{"compound": "Si monovacancy near the interface between SiO₂ and Si(111)", "system": "depth 1.9 Å in Si (interface 1), site coordinated by 4 Si", "method": "HSE06 hybrid DFT", "remark": "one site in one model; a nearby site is lower; a lower state of another sort isn't counted; this method missed its lab check", "thermodynamic charge-state transition energy (+1/0) from the top of the silicon valence band [eV]": 0.17, "(+1/0) charge transition level below the CBM of Si [eV]": 0.95, "defect level (+1/0) above E_V of a-SiO₂ [eV]": 3.67, "(+1/0) charge transition level below the CBM of amorphous SiO₂ [eV]": 3.80}